Calculated properties

- gaseous RuI3, name: ruthenium triiodide: binary-encounter-Bethe (BEB) theory on Hartree-Fock orbitals with an ωB97M-V threshold (remark: not checked against measurements) σ_ion (total, electron impact, 10 eV) 0.151 Å²